formula & space group & theory & formation energy referenced to the C2/m phases of Ba3Mg2As4 and Sr3Mg2As4 [meV/atom] \\
\hline
Mg2SrBa2As4 & C2/m & r2SCAN+SOC & -12.99 \\